{"compound": "loss of one H atom from adsorbed HCHO to the Al/Sc-terminated Al3Sc(111) surface, leaving HCO* and H*", "method": "harmonic transition-state theory on rev-vdW-DF2", "remark": "this method missed its lab check on barriers", "log10 k_fwd (s⁻¹) at 200 °C": 4.7, "log10 k_fwd (s⁻¹) at 300 °C": 6.1, "log10 k_fwd (s⁻¹) at 400 °C": 7.2, "log10(k_rev/s⁻¹) at 300 °C, per site at unit coverages": 8.3, "log10 of the reaction probability per incident gas molecule at 300 °C": 0.0}
{"compound": "gas-phase reaction Al(CH3CH(CH2)CH3)2F → AlF + CH3CH(CH3)CH2CH2CH(CH3)CH3", "method": "r2SCAN+rVV10//PBE0-D3(BJ)", "remark": "not checked against measurements", "reaction enthalpy at 298 K [kJ mol⁻¹]": 101.1}
{"compound": "the 180° domain wall on (100) in polar orthorhombic (Pca21) HfO2", "system": "with the tetragonal pattern reversed and the polar layers in register, at +2% biaxial strain across the polar axis", "method": "HSE06 on r2SCAN+rVV10 geometries", "remark": "not checked against measurements", "theoretical band-gap energy (of a single domain, on the supercell's k-mesh) [eV]": 6.1, "theoretical band-gap energy (with the walls, on the supercell's k-mesh) [eV]": 5.9, "valence band maximum relative to that of a single domain [eV]": 0.03, "ΔEc relative to a single domain [eV]": -0.12}
{"compound": "corundum (Al2O3)", "system": "Ge-C pair (Ge_Al–C_Al), charge +2, C3 symmetry, local vibrational mode: the 2nd highest of 2, mostly of atoms other than the defect's C", "method": "PBEsol at r2SCAN's lattice", "remark": "its lab check passed, but had no case like this", "harmonic wavenumber [cm⁻¹]": 1030}
{"compound": "amorphous ternary oxide containing indium and zinc in a mole ratio of 1 to 2", "system": "O atom (bonded to 2 In and 2 Zn; 2.76 Å from the defect) at interstitial H (charge -1; as H on metal; nearest metals Zn at 1.6 Å, In at 2.0 Å, Zn at 2.3 Å, Zn at 2.8 Å and In at 3.3 Å)", "method": "r2SCAN", "remark": "such values missed their lab check; a learned potential made the glass; usually not the lowest form at this charge", "oxygen-17 quadrupolar coupling C_Q [MHz]": 2.08, "asymmetry parameter of the nuclear quadrupole interaction": 0.78}
{"compound": "an extra Mg atom in phosphosilicate glass with one P to eight Si", "system": "charge 0, mean over cells", "method": "r2SCAN", "remark": "the glass is a bond-switching model", "Q_Bader(Mg) at the saddle point of the migration path [e]": 1.79, "total magnetic moment at the transition state of migration [μB]": 0, "distance between Mg and the closest neighboring atom in the activated state of migration [Å]": 1.92, "E_strain of the glass (transition state of migration) [eV]": 9.11}
{"compound": "2L MoSe2 (3R, AbA/BcB)", "system": "out-of-plane pressure of 1 GPa, stacking labeled bottom to top, anions in uppercase", "method": "rev-vdW-DF2", "remark": "not checked against measurements", "VBM energy with the top-side vacuum level set to zero [eV]": -5.294, "conduction band edge Ec relative to the vacuum level on the upper side [eV]": -4.210}
{"compound": "α-cristobalite SiO2(101) with 4.9 single Si-OH groups per nm²", "system": "reaction O-HfCl3* + HCOOH → O-HfCl2(O2CH)* + HCl (co-reactant's ligand exchange; following O-H* + HfCl4 → O-HfCl3* + HCl; the grafted Hf is bonded to one O and one OH of the surface), 1.63 nm² supercell", "method": "transition-state theory on rev-vdW-DF2//r2SCAN+rVV10", "remark": "r2SCAN+rVV10 missed its lab check on barriers; the products lie above the transition state; the saddle may be that of another motion", "log10 of the reaction rate per free site in s⁻¹ from the gas at 1 Torr and 100 °C": 3.3, "log10 of the reaction rate per free site in s⁻¹ from the gas at 1 Torr and 200 °C": 2.8, "log10 of the reaction rate per free site in s⁻¹ from the gas at 1 Torr and 300 °C": 2.5, "log10 of the reaction rate per free site in s⁻¹ from the gas at 1 Torr and 400 °C": 2.3, "log k (base 10, s⁻¹) referenced to the adsorbed state, T = 100 °C": 3.4, "log k (base 10, s⁻¹) referenced to the adsorbed state, T = 200 °C": 5.4}
{"compound": "Cl on O's site in amorphous Ga-Zn oxide (Ga:Zn = 1:1)", "system": "at an O site originally bonded to Ga at 1.79 Å, Zn at 1.90 Å, Zn at 1.95 Å, Fermi level at the conduction band minimum, against ½Cl2 and ½O2", "method": "HISS", "remark": "a learned potential made the glass; not checked against measurements; one site in one model", "E_f (q = +1) [eV]": 2.74}
{"compound": "gaseous Se(CF3)2", "method": "PBE0-D3(BJ)", "permanent dipole moment [D]": 0.99, "E_HOMO [eV]": -8.08, "theoretical E_LUMO − E_HOMO [eV]": 6.72, "zero-point vibrational correction [kJ mol⁻¹]": 75.9, "S° at T = 298 K [J/(mol K)]": 391, "harmonic ν̃ of the most intense IR band [cm⁻¹]": 1077}
{"compound": "orthorhombic Ni4Sc3Si4", "space_group": "Immm", "system": "r2SCAN-optimized geometry with lattice parameters a < b < c", "method": "PBEsol + Boltzmann transport with a constant mean free path", "remark": "the same calculation in r2SCAN missed its lab check; a component's sign depends on the scattering that is assumed", "ordinary RH at 295 K (H ∥ a, low-field limit, negative if electron-like) [×10⁻¹⁰ m³/C]": 5.03, "ordinary low-field Hall coefficient RH for B ∥ b at 295 K (negative for electrons) [×10⁻¹⁰ m³/C]": 3.27, "ordinary part of the weak-field Hall coefficient at 295 K for H//c (RH < 0 if electron-like) [×10⁻¹⁰ m³/C]": -2.45, "directional mean of the ordinary Hall coefficient for ωcτ ≪ 1 at 295 K (RH < 0 for electrons) [×10⁻¹⁰ m³/C]": 1.95}
{"compound": "free-standing (110)-cut slab of CaF₂-type CeO2 (Fm-3m) containing 5 cation planes", "system": "unpassivated", "method": "one-shot HSE06 on r2SCAN+rVV10 orbitals and geometries", "remark": "not checked against measurements; one-shot gaps come out too wide in this compound; the k-mesh can miss a band edge", "Eea relative to the bulk conduction-band edge (mean of both sides) [eV]": 1.57}